Computed values

PBEsol on HSE06 geometries run on HfZrO4 (Pc), C on O's site next to Ga on Hf's site, polar orthorhombic phase, Hf and Zr in alternate (001) planes, charge 0, spin 1/2, on the O site with 2 Hf and 1 Zr at a mean 2.11 Å, about C1 symmetry, nucleus: Zr with 7 O at 2.08 to 2.24 Å, 3.1 Å from the atom with the most spin (remark: this charge is never the stable one; the isotropic part is numerically unsure by about 3 MHz; the isotropic part lacks core polarization) finished: isotropic ⁹¹Zr hyperfine coupling a = -16.7 MHz
r²SCAN on HSE06 geometries run on monoclinic ZrO2, W replacing Zr (W_Zr), charge 0, spin 1, about C1 symmetry, nucleus: Zr with 7 O at 2.05 to 2.28 Å, 3.44 Å from the atom with the most spin (remark: hardly checked against measurements for such a metal; the isotropic part is numerically unsure by about 3 MHz; the isotropic part lacks core polarization; in a test radical the isotropic part was over 25% off the all-electron value) finished: isotropic ⁹¹Zr hyperfine coupling a = -3.97 MHz